tetragonal Cu2LaRbF8 (I422) was studied in r²SCAN+U, where its calculated Eg (direct) equals 3.71 eV.
Within HSE, trigonal PuAg2Ba3O9 (P-3m1) is found to have a calculated Eg (direct) of 0.62 eV.
Within HSE, tetragonal HgLi2Cl4 (P-42m) is found to have a calculated Eg (direct) of 4.11 eV, a calculated fundamental gap including spin–orbit effects of 4.08 eV and a calculated Eg^dir (with SOC) of 4.08 eV.
Within HSE, CuTcF7 (C2/c) is found to have a calculated Eg (direct) of 2.31 eV.
monoclinic NpScLi2Te4 (P2/m) was studied in HSE, where its calculated Eg (direct) equals 0.88 eV.
Within HSE, monoclinic Cs4HBr2F (P2/m) is found to have a calculated Eg (direct) of 4.36 eV and a calculated fundamental gap including spin–orbit effects of 4.30 eV.
Within HSE, monoclinic PdGeSe3 (C2/m) is found to have a calculated Eg (direct) of 1.75 eV and a calculated fundamental gap including spin–orbit effects of 1.63 eV.
Within HSE, CsCo2PuBr8 (R-3) is found to have a calculated Eg (direct) of 3.11 eV.
Li2AlBS4 (I-4) was studied in HSE, where its calculated Eg (direct) equals 4.07 eV and its calculated fundamental gap including spin–orbit effects equals 4.06 eV.
Ca5Ga2As6 (Pbam) was studied in HSE, where its calculated Eg (direct) equals 0.70 eV and its calculated fundamental gap including spin–orbit effects equals 0.69 eV.
Within HSE, tetragonal Mn2CuGeS4 (I-42m) is found to have a calculated Eg (direct) of 1.01 eV.
Within HSE, monoclinic ScAg4F7 (C2/m) is found to have a calculated Eg (direct) of 2.72 eV and a calculated fundamental gap including spin–orbit effects of 2.57 eV.